Calculated properties

Q: What does PBEsol (partly with r2SCAN force constants) + T-matrix and Boltzmann transport give for a Mn atom occupying a C lattice site in 3C-silicon carbide (space group F-43m) (charge +1, 2 unpaired electrons, Mn relaxed off the site, like an interstitial beside a vacancy, no free-carrier scattering, 1e20 defects/cm³) (remark: the same calculation in r2SCAN missed its lab check on dopants that give free carriers; the defect's scattering is probably a little low; leaves out scattering by the defect's spin or reorientation; may not be converged in the phonon mesh; from a small supercell, whose images affect the defect strongly)?
A: The lattice thermal conductivity κL at 300 K for a boundary mean free path of 20 nm is 25.5 W/m·K, the lattice thermal conductivity κL at 300 K for a boundary mean free path of 100 nm is 48.3 W/m·K and the lattice thermal conductivity κL at 300 K for a boundary mean free path of 1000 nm is 73.2 W/m·K.